First-principles data

When Ti2Pt3Ga (space group P2/m) is calculated with DFT (r2SCAN), the quadrupole coupling size (Ga) is 21.2 MHz and the highest NQR line (Ga) is 11.0 MHz.
We ran DFT (r2SCAN) on Sr2NiCu3As4 (space group P-4m2) and found that its quadrupole coupling size (Ni) is 3.15 MHz and its highest NQR line (Ni) is 1.58 MHz.
When Zr3Pt2In3 (space group P-62m) is calculated with DFT (r2SCAN), the quadrupole coupling size (In) is 159 MHz and the highest NQR line (In) is 26.2 MHz.
When BaMgGa (space group Pnma) is calculated with DFT (r2SCAN), the quadrupole coupling size (Mg) is 1.73 MHz, the highest NQR line (Mg) is 0.477 MHz, the field gradient Vzz (Ga) is 2.15 ×10²¹ V/m², the field gradient's asymmetry (Ga) is 0.06, the quadrupole coupling size (Ga) is 8.89 MHz and the highest NQR line (Ga) is 4.45 MHz.